Calculated properties

* reaction CH3* → CH2* + H* on Si-terminated tetragonal MoSi2(112) precovered with 6.5 CH3 per nm², simulation cell of 1.24 nm² in the surface plane: optB88-vdW//rev-vdW-DF2 (remark: the same calculation in rev-vdW-DF2 missed its lab check on clean surfaces' barriers; the surface itself rearranges; the layer rearranges into a higher form than its reference, and a lower one may exist; the layer has a lower arrangement that the search missed; may include a further rebuilding of the surface) E<sub>TS</sub> − E<sub>IS</sub>, with the adsorbed reactant as initial state 0.56 eV
* formation of [Rh(C<sub>2</sub>H<sub>3</sub>O<sub>2</sub>)(H<sub>2</sub>O)<sub>5</sub>]²⁺ from [Rh(H<sub>2</sub>O)<sub>6</sub>]³⁺ and C<sub>2</sub>H<sub>3</sub>O<sub>2</sub>⁻ in aqueous solution with release of H<sub>2</sub>O, ligand, in any protonation state: acetate: PBE0-D3(BJ)/SMD//B3LYP-D4 with no outer waters (remark: the same calculation in ωB97M-V/SMD missed its lab check; the method's mean absolute error on like measurements is 10.0 log units) decadic logarithm of the complexation constant at 25 °C 18.7
* zinc-blende gallium arsenide (space group F-43m), interstitial Pt atom (Pt<sub>i</sub>), ground-state configuration in each charge state: DFT-HSE06 relaxation volume in charge state 0 16.7 Å3, dE_f/dε for biaxial strain in the (001) plane, tension positive, q = 0 -87 meV/%, strain derivative of the defect formation energy for uniaxial stress along [110] (tensile strain positive), charge state 0, minimum over defect orientations -43 meV/%, strain derivative of the defect formation energy for uniaxial stress along [110] (tensile strain positive), charge state 0, maximum over defect orientations -42 meV/%
* cubic Y2O3 (space group Ia-3), Ti migration by the interstitial mechanism, path: the lowest for long-range travel, charge +4: DFT-HSE06 (remark: depends on the cell's size; not checked against measurements) lowest principal value of the migration dipole tensor, P<sub>saddle</sub> − ⟨P<sub>ground</sub>⟩ with the ground state averaged over its orientations (positive when it dilates the lattice) -14.7 eV, intermediate principal component of the activation elastic dipole, saddle point minus orientation-averaged ground state (positive if it expands the crystal) -0.5 eV, largest principal value of the saddle-point elastic dipole tensor relative to the orientationally averaged ground-state dipole tensor (positive for lattice expansion) 12.3 eV